Q: What does GGA-PBEsol give for KTl₂InBr₄ [P2/m] (biaxial ε_∥ = -0.8%, (100) plane) (remark: without LO-TO splitting)?
A: The highest zone-center phonon frequency is 120 cm⁻¹.

Task: estimate the PET-OMat-S (machine-learned potential) result for Li4IrCu [I422] (remark: without LO-TO splitting).
Answer: highest zone-center phonon frequency 394 cm⁻¹

Task: estimate the GGA-PBEsol result for In₃GaAs₃Sb [Pm] (uniaxially strained by +0.75% along [001]) (remark: without LO-TO splitting).
Answer: highest zone-center phonon frequency 223 cm⁻¹

Task: estimate the WC result for Ba₃Mg₂Cu₂Bi₄ [P-3m1] (remark: without LO-TO splitting).
Answer: highest zone-center phonon frequency 236 cm⁻¹

Task: estimate the vdW-DF-C09 result for BaAu2Ga2 [I4/mmm] (remark: without LO-TO splitting).
Answer: highest zone-center phonon frequency 165 cm⁻¹

Q: What does HSE give for MAX-phase Zr₂InN (biaxial ε_∥ = -1.5%, (0001) plane) (remark: without LO-TO splitting)?
A: The highest zone-center phonon frequency is 546 cm⁻¹.

Q: What does r²SCAN give for L12 Ni₃Fe (uniaxially strained by -1% along [110]) (remark: without LO-TO splitting)?
A: The highest zone-center phonon frequency is 298 cm⁻¹.

Task: estimate the GGA-PBEsol result for Rb₃KTe₂ [P-4m2] (remark: without LO-TO splitting).
Answer: highest zone-center phonon frequency 106 cm⁻¹